SnMgS₂ [P4mm]; rev-vdW-DF2; average volume per atom: 24.6 Å³/atom
Pd₂Au [Cmcm]; DFT-PBEsol; lattice parameter a: 3.932 Å; b-axis length: 11.87 Å; lattice parameter c: 3.940 Å; theoretical density: 14.80 g/cm^3; mean nearest-neighbor separation: 2.775 Å; shortest Au–neighbor distance in the first coordination shell: 2.772 Å